TiTaAl6 (space group Cmmm), Cd substituting for Al (site 3 of 3), under +1.5% of biaxial strain in the (001) plane ({110} on the underlying tetragonal axes), 1 in 24 by r²SCAN (remark: doubtful: it includes the strain energy of another functional's geometry) => energy of substitution 1.4 eV